DFT results

compound  system  method  mean interatomic distance of the C-Ir bonds to the surface [Å]  mean interatomic distance of the N-Ir bonds to the surface [Å]  mean Bader (QTAIM) charge of a molecule's largest adsorbed fragment [e]  change in cell dipole moment relative to the uninhibited surface, positive with the positive end outward [e Å]
clean Ir(111) surface  inhibitor layer of (dimethylamino)trimethylsilane (bound by SiMe3(NMe2) → SiC5H14N* + ½ H2), inhibitor coverage 0.6 nm⁻² (molecules), 1.59 nm² cell  r²SCAN+rVV10  2.11  2.24  0.03  0.95